{"compound": "BaSe2 (barium diselenide)", "space_group": "I4/mmm", "method": "r²SCAN+D3(BJ)", "electron effective mass [mₑ]": 0.88}